| formula | space group | system | functional | remark | result |
|---|---|---|---|---|---|
| copper dialuminide (CuAl2) | I4/mcm | H_i migration | DFT-r2SCAN | not checked against measurements; in at least one functional the barrier is too small to resolve | classical migration barrier in the [001] direction (no zero-point correction) 0.08 eV; Em along [001] (with ZPE) 0.02 eV |
| dititanium nitride (Ti2N) | P42/mnm | O_i migration | DFT-r2SCAN | not checked against measurements | classical migration barrier in the [001] direction (no zero-point correction) 0.50 eV; Em along [001] (with ZPE) 0.49 eV |
| tantalum nitride (TaN) | P-6m2 | O_i migration | PBEsol on rescaled r2SCAN geometries | not checked against measurements; a lower path may have been missed | classical migration barrier in the [001] direction (no zero-point correction) 3.55 eV; migration energy Em along [001] including r2SCAN ZPE 3.51 eV |
| vanadium disilicide (VSi2) | P6222 | H_i migration | r2SCAN+rVV10 on rescaled r2SCAN geometries | not checked against measurements | classical migration barrier in the [001] direction (no zero-point correction) 0.42 eV; migration energy Em along [001] including r2SCAN ZPE 0.38 eV |